Calculated properties

Within rev-vdW-DF2, the band of the O-H stretch of OH bonded to Ge (4 modes per cell) at the reacting site before the step O-H* + SiMe3(NMe2) → O-SiMe3* + HNMe2 on (OH + H)/Ge(100)-(2×1) with one pair on every dimer and all pairs oriented alike along the row (lateral cell size 1.3 nm²) is found to have a mean bond length ⟨r⟩ of the stretching bonds of 0.976 Å.

Within PBEsol on HSE06 geometries, a Si dangling bond (backed by two Si and one O) (charge +1; 1.0 Å into the Si from the interface; nearest its centre are Si at 0.0 Å, O at 1.6 Å and Si at 2.3 Å) in a stack of SiO2 on Si(001) under 1.5% biaxial compression (remark: atoms' shifts narrowly missed their lab check; one small model of the interface) is found to have a defect-induced initial-state Si 2p CLS of a single atom at 0.0 Å from the centre of the defect of 1.74 eV, a defect-induced initial-state O 1s CLS of a single atom at 1.6 Å from the centre of the defect of 1.19 eV, a defect-induced Si 2p XPS binding energy shift in the initial-state approximation for the one atom of the lower-valued of 2 types located 2.3 Å from the center of the defect of 0.60 eV, a defect-induced Si 2p core-level binding energy shift (initial-state approximation, single atom at 2.3 Å from the defect centre, higher-valued of 2 groups there) of 0.77 eV, a defect-induced initial-state O 1s CLS of a single atom at 3.1 Å from the centre of the defect of 0.59 eV and a defect-induced initial-state Si 2p CLS of a single atom at 3.2 Å from the centre of the defect of 0.61 eV.